Simulation summary

## ordered In0.25Al0.75P in P-43m, Zn interstitial, atomically ordered alloy
r²SCAN with HSE06 band edges results
remark: a lower state may be missing; a further charge may be stable
most positive thermodynamically stable charge state: 2 e
lowest value of q among the stable charge states: 0.00 e

## amorphous In-Zn oxide (In:Zn = 1:3), Zn atom (bonded to 4 O; to 5 O without the defect; 2.27 Å from the defect) at interstitial H (charge -1; as a hydroxyl; nearest metals Zn at 2.3 Å, Zn at 2.4 Å, Zn at 2.5 Å, Zn at 2.5 Å and Zn at 2.5 Å)
r2SCAN meta-GGA results
remark: such values missed their lab check; a learned potential made the glass; it may ionize in a larger cell; metals trap two of the electrons, and in HSE06 such forms are almost never as stable as charge +1
C_Q(⁶⁷Zn): 21.2 MHz
asymmetry parameter η of the electric field gradient tensor: 0.42